Calculated properties

[LAK on r2SCAN geometries] CdTe (F-43m) with Br on 6.25% of the Te sites (9.0×10²⁰ cm⁻³), periodic array of neutral dopants, at the undoped r2SCAN+rVV10 lattice, no spin-orbit coupling (remark: not checked against measurements): number of free electrons per dopant atom = 1
[PBEsol ΔSCF on HSE06 geometries] bilayer of a-ZrO2 on top of a-Al2O3, O atom (bonded to 4 Zr at 2.08 to 2.36 Å; 2.3 Å from the defect's centre; 5.9 Å into the amorphous ZrO2 from the interface) at an O vacancy (charge 0; 5.6 Å into the amorphous ZrO2 from the interface) in a stack (remark: atoms' shifts narrowly missed their lab check; one small model of the interface): O 1s chemical shift relative to the same atom in the absence of the defect = 0.08 eV, O 1s initial-state shift referenced to the same atom without the defect = 0.21 eV, final-state contribution to the O 1s core-level shift relative to the same atom without the defect = -0.13 eV
[PBEsol + Kubo-Greenwood] rhodium (Rh) [Fm-3m, no. 225], randomly distributed Zr_Rh substitutional defects, 2.9 defects per 100 lattice sites, static lattice, directionally averaged: ρ_res = 8.5 μΩ·cm, residual resistivity per unit defect concentration = 2.9 μΩ cm per % of sites
[ωB97M-V//ωB97X-D3(BJ)] the reactant complex of the gas-phase protolysis NiCl2 + CH3CH2OH → Ni(CH3CH2O)Cl + HCl, triplet (remark: not checked against measurements): ΔH(298 K) relative to separated reactants = -100.8 kJ/mol
[PBEsol on r2SCAN+rVV10 geometries] MFM capacitor at 0 V (ferroelectric: Pca21 ZrO2 (111), both electrodes: Au (111)), single-domain film of 6 cation layers, sharp interfaces, fcc Au electrodes strained to the film lattice, P relative to cubic fluorite (remark: not checked against measurements; the electrode is strained by up to 6.8%; an electrode reconstructed): out-of-plane electric field E_film (negative if opposed to the polarization P) = -1.9 MV/cm
[rev-vdW-DF2] SiH3Cl/PtSi(011) (b < a < c setting, Si-terminated) with 15.8 Si/nm² preadsorbed, slab area 1.58 × 10⁻¹⁴ cm² per cell (remark: this method missed its lab check on clean surfaces; the search may have missed a lower arrangement of the layer): energy of adsorption (negative = exothermic) = -0.37 eV, adsorption energy penalty vs. the clean surface (positive = weaker binding) = -0.06 eV
[rev-vdW-DF2 on r2SCAN+rVV10 geometries] amorphous ZrO2, reaction Zr-O + H2S → Zr-SH + H-O of one molecule with one Zr-O bond, at one 2.18 Å bond picked as typical, with the attacked Zr bonded to 7 O, and the leaving O to 3 Zr at angles of 102° and 103° to the bond (remark: not checked against measurements; a learned potential made the glass; other bonds change too; the search is unsure in glasses with a metal): energy of the pre-reaction complex relative to the gas-phase molecule and the bare glass = 3.43 eV
[ωB97M-V/SMD//B3LYP-D4] transition state 2 in the aqueous-phase scission of the Si-Si bond of SiF3-SiH(SiH3)2, a cluster model of Si, by HF, 3 further explicit waters, etchant at 1 mol/L, associative path; at this point: Si-Si breaks: Wiberg bond order between the central Si and the leaving Si = 0.15, IAO charge on the central Si atom = 2.14 e, partial charge on the leaving silicon from intrinsic atomic orbital analysis = -0.41 e
[transition-state theory with Eckart tunneling on ωB97M-V//ωB97X-D3(BJ)] the gas-phase abstraction B(CH3)3 + Cl → B(CH2)(CH3)2 + HCl (remark: a lower saddle may exist; overstated, as the saddle lies below the reactants): log10 of the reaction efficiency k/k_coll at 100 °C in the high-pressure limit = -0.4, log10 of the reaction efficiency k/k_coll at 200 °C in the high-pressure limit = -0.7, log10 of the reaction efficiency k/k_coll at 300 °C in the high-pressure limit = -0.9, log10 of the reaction efficiency k/k_coll at 400 °C in the high-pressure limit = -1.0
[PBEsol on r2SCAN+rVV10 geometries] a free-standing (112) film of 8 cation layers cut from tetragonal (P42/nmc) HfO2, indexed on a 3.6 × 3.6 × 5.2 Å cell, with 2 H2O taken up on each face per 36 Å² cell (remark: the same calculation in r2SCAN+rVV10 missed its lab check; it may have no barrier to the lower form; only metastable): surface energy σ (mean of both faces, relative to the crystal and free H2O at 0 K) = 0.09 J/m^2
[RPBE//rev-vdW-DF2] reaction Mo((CH3)3CN)2(N(CH3)2)2* → Mo((CH3)3CN)2(CH3NCH2)(N(CH3)2)* + H* on Mo(321) precovered with 7.8 H per nm², slab area 1.67 × 10⁻¹⁴ cm² per cell: TS energy vs. gas-phase reactant = 1.06 eV
[r2SCAN with HSE06 band edges] HZO (HfZrO4) [Cmmm, no. 65], Mn_i (remark: a lower state may be missing; such peaks were too low in GaN): luminescence band maximum for radiative capture of a hole by the defect with charge +2 = 1.68 eV
[r2SCAN+rVV10] amorphous silicon oxycarbide with 9% C and no H (modelled as Si42C10O64), reaction Si-C + CH3OH → Si-OCH3 + H-C of one molecule with one Si-C bond, at one 1.93 Å bond picked as typical, with the attacked Si bonded to 2 O and 2 C, and the leaving C to 4 Si at angles of 109°, 113° and 117° to the bond (remark: barely checked against measurements; the glass is a bond-switching model; probably about 0.2 eV too low, to judge by coupled cluster on molecules): energy of the activated complex relative to the free gas and the bare glass = 3.17 eV
[r2SCAN with semicore states] amorphous In-Ga-Zn oxide (In:Ga:Zn = 3:1:1), 14 Ga atoms, defect-free, quenched sample 8 (remark: such values missed their lab check; a learned potential made the glass): average absolute nuclear quadrupole coupling constant C_Q of ⁷¹Ga across all sites = 16.8 MHz, magnitude of the ⁷¹Ga quadrupole coupling constant C_Q averaged over the 8 atoms with 4 O nearest neighbors = 15.6 MHz, magnitude of the ⁷¹Ga quadrupole coupling constant C_Q averaged over the 5 atoms with 5 O nearest neighbors = 18.3 MHz
[PBEsol ΔSCF on r2SCAN+rVV10 geometries] bare cubic TaN(100), distorted, F atom (bonded to Ta of the surface; one of 3 alike) of reacted ClF3 (split into Cl (on Ta) and 3 × F (on Ta)), coverage 0.65 per nm² (remark: not checked against measurements; the thin slab distorts; the surface is metastable, as it has a lower form; the slab is probably too thin, so it may be 0.4 eV off; other products may be lower): ΔEB(F 1s) + Φ(adsorbate-free surface), relative to the average over 3 F bonded to Cl in gaseous ClF3 = -5.45 eV
[binary-encounter-Bethe (BEB) theory on Hartree-Fock orbitals with an ωB97M-V threshold] gaseous SbCl, name: antimony monochloride (remark: this method missed its lab check): total electron ionization (EI) cross-section maximum = 8.24 Å²
[harmonic transition-state theory on RPBE//rev-vdW-DF2] reaction MoH2Cp2* → MoH2(Cp)* + (Cp)* on Si-terminated tetragonal MoSi2(112) precovered with 4.8 CH3 per nm², slab area 1.65 × 10⁻¹⁴ cm² per cell (remark: the surface itself rearranges; the layer rearranges into a higher form than its reference, and a lower one may exist; DFT didn't follow the whole path; may be too fast, as any rise to the separated fragments isn't counted; the reactant is unbound in this method, so this means little): log10 of the forward rate constant in s⁻¹ at 200 °C = -33.6, log10 of the forward rate constant in s⁻¹ at 300 °C = -25.5, log10 of the forward rate constant in s⁻¹ at 400 °C = -19.8
[G0W0@ωB97X-D3(BJ)//ωB97X-D3(BJ)] gaseous TiF2Cl2, name: dichlorodifluorotitanium (remark: not checked against measurements): electron binding energy of occupied level 1, numbered downward from the highest with degenerate levels taken together = 12.4 eV, electron binding energy of occupied level 2, numbered downward from the highest with degenerate levels taken together = 12.7 eV, electron binding energy of occupied level 3, numbered downward from the highest with degenerate levels taken together = 12.9 eV, electron binding energy of occupied level 4, numbered downward from the highest with degenerate levels taken together = 13.3 eV, electron binding energy of occupied level 5, numbered downward from the highest with degenerate levels taken together = 13.8 eV, electron binding energy of occupied level 6, numbered downward from the highest with degenerate levels taken together = 14.1 eV
[B3LYP-D4/C-PCM with no outer waters] Ce(C3H2O4)2(OH)(H2O)2²⁻ ion in water solution, distorted pentagonal bipyramidal, doublet, ligand bound by 4 carboxyl O; ligand, in any protonation state: malonate: O–H bond length for the most positively charged H = 0.970 Å, zero-point energy = 433.5 kJ/mol, Ce coordination number = 7
[r2SCAN] amorphous InGaZnO_x (In/Ga/Zn molar ratio 1/1/2), Zn atom (bonded to 4 O; 3.64 Å from the defect) at an O vacancy (charge 0; the missing O was bonded to 1 Ga and 2 Zn; nearest metals Zn at 1.6 Å, Ga at 1.6 Å, Zn at 2.1 Å, Zn at 3.3 Å and Ga at 3.3 Å) (remark: not checked against measurements; a learned potential made the glass; includes a lasting rearrangement of the glass; with the core hole its sign may differ): initial-state Zn 1s core-level binding energy shift relative to the Zn average in the defect-free film = 0.37 eV, initial-state zinc 1s core-electron binding energy minus that of the same atom without the defect = 0.44 eV
[r2SCAN ΔSCF on r2SCAN+rVV10 geometries] amorphous Al2O3 surface with OH at an areal density of 7.2 nm⁻², O atom (bonded to C and Ti, and to Al of the surface; O-C 1.45 Å, O-Ti 1.95 Å, O-surface Al 1.84 Å) of intact adsorbed Ti(OiPr)4, surface coverage 0.45 nm⁻² (remark: not checked against measurements; one small patch, and a learned potential made the glass; the surface is metastable, as it has a lower form; a bond of the surface opens): ΔEB(O 1s) relative to O bonded to C and Ti in the free TTIP molecule = 1.09 eV, initial-state part of the O 1s shift (relative to O bonded to C and Ti in gaseous Ti(OiPr)4) = 1.56 eV, final-state (screening) part of the O 1s shift (relative to O bonded to C and Ti in gaseous Ti(OiPr)4) = -0.47 eV
[RPBE on r2SCAN geometries] trinickel silicide (Ni3Si) [Pm-3m, no. 221], Ru_i (remark: not checked against measurements; it pushes an atom of Ni off its site): heat of solution of Ru from bulk ruthenium = 3.84 eV
[harmonic transition-state theory on RPBE//rev-vdW-DF2] the reaction MoO2Cl2* → MoOCl2* + O* on Si-terminated Mo3Si(110) precovered with 7.4 Cl per nm², 1.35 nm² cell (remark: the layer rearranges into a higher form than its reference, and a lower one may exist; any barrier to entering the layer is left out; may be too fast, as any rise to the separated fragments isn't counted): log10 of the reactive sticking coefficient at 300 °C, neglecting site blocking by the layer = -24.3
[PBEsol (partly with r2SCAN force constants) + T-matrix] zinc-blende GeSi [F-43m, no. 216], Cr_Ge, ordered supercell, q = 0, 2 unpaired spins (remark: not checked against measurements; leaves out scattering by the defect's spin or reorientation; from a small supercell, whose images affect the defect strongly; the real, disordered material conducts heat much less well): lowest frequency of resonant phonon scattering, identified from phase shifts, sharp or broad = 2.6 THz
[DD-RSH-CAM] ferroelectric LiTaO3 [R3c], Ag on Ta's site (remark: less sure for a partly filled d or f shell): trap level Et − Ev (−2/−3) = 3.02 eV, trap depth Ec − Et (−2/−3) = 3.52 eV, trap level Et − Ev (−3/−4) = 3.85 eV, trap depth Ec − Et (−3/−4) = 2.69 eV
[PBE0-D3(BJ)//ωB97X-D3(BJ)] product-side complex on the gas-phase ligand-exchange pathway from TaH2I3 + AlH3 to TaH3I2 + AlH2I, spin multiplicity 1 (remark: not checked against measurements): ΔH(298 K) relative to separated reactants = -173.8 kJ/mol
[r2SCAN ΔSCF on HSE06 geometries] interface model of orthorhombic Hf0.5Zr0.5O2(100) on a-SiO2, Zr atom (bonded to 6 O at 2.08 to 2.23 Å and 1 Cl at 2.52 Å; bonded to the added Cl; 1.5 Å into the orthorhombic Hf0.5Zr0.5O2 from the interface) at an O vacancy with added Cl (charge -1; 0.1 Å into the amorphous SiO2 from the interface) in a stack (remark: atoms' shifts narrowly missed their lab check; one small model of the interface; the alloy is an ordered stand-in; includes a wider rearrangement of the stack; atoms move off their sites): Zr 3d core-level binding energy shift, referenced to the mean line inside orthorhombic Hf0.5Zr0.5O2 without the defect = -0.01 eV
[HSE06] β-Ga2O3 [C2/m], Al on Ga's site next to Be on Ga's site, charge +1, spin 1, on the Ga site with 4 O at a mean 1.84 Å and the Ga site with 6 O at a mean 2.00 Å, about C1 symmetry, nucleus: Be with 4 O at 1.59 to 1.80 Å, part of the defect, 1.8 Å from the atom with the most spin: p contribution to the site's PAW-sphere spin magnetisation = -0.012 electrons
[r2SCAN] zirconium disilicide (ZrSi2) [Cmcm, no. 63], bound Cl–vacancy pair, with the vacancy on the Si site,, lowest in energy of the symmetry-distinct Si sites, Cl coordination: 10 Si + 4 Zr: lowest of the three local vibrational mode energies of Cl (host atoms fixed) = 17 meV, second-lowest of the three local vibrational mode energies of Cl (host atoms fixed) = 23 meV, energy of the highest of the three local vibrational modes of Cl in a frozen host lattice = 24 meV
[harmonic transition-state theory on rev-vdW-DF2] IrCl3(ads) → IrCl2(ads) + Cl(ads) on Si-terminated IrSi(011), axes b < a < c, at an H precoverage of 12.7 nm⁻², slab area 1.57 × 10⁻¹⁴ cm² per cell (remark: this method missed its lab check on clean surfaces' barriers; the barrier may be too high, as the path starts above the reactants' lowest state; no saddle, and the path may rise further; may be too fast, as any rise to the separated fragments isn't counted): log10 of the reactive sticking coefficient at 300 °C, neglecting site blocking by the layer = 0.0
[optB88-vdW//rev-vdW-DF2] reaction Ru(acac)3(g) + 45/16 Al(CH3)3(g) → Ru(s) + 45/16 Al(acac)(CH3)2(g) + 3/8 CHCCHCO(g) + 9/4 CH4(g), acac: acetylacetonate (remark: this method missed its lab check, putting depositions too far uphill): electronic energy of reaction = -6.26 eV, Gibbs reaction energy at 200 °C, all gases at 1 bar each = -7.04 eV, Gibbs reaction energy at 300 °C, all gases at 1 bar each = -7.20 eV, Gibbs reaction energy at 400 °C, all gases at 1 bar each = -7.35 eV
[ωB97M(2) with measured sublimation enthalpies] reaction Ir(hfac)(CO)2(g) + 10 O3(g) + 5/2 H2(g) → Ir(s) + 7 CO2(g) + 10 O2(g) + 6 HF(g), hfac: hexafluoroacetylacetonate (remark: the same calculation in ωB97M-V missed its lab check): 298 K reaction enthalpy = -43.49 eV